With r2SCAN+rVV10, we obtain for a Ga atom (in C4H10Ga; bonded to 2 C, and to 2 O of the surface) of reacted GaEt3 (split into C4H10Ga (on O) and C2H5 (on Zn)) on hydroxyl-covered wurtzite-type ZnO(0001) bearing 5.6 bridge-bonded OH groups per square nanometer (adsorption density 0.92 nm⁻²) (remark: the slab has an unscreened polarization field; other products may be lower) a Ga-C bond distance of 1.98 Å, a min. Ga-O bond length (to surface) of 1.93 Å, a maximum bond length r_max(Ga–O_surf) of 1.94 Å and a Δz above the uppermost heavy atom of the adsorbate-free surface of 1.9 Å.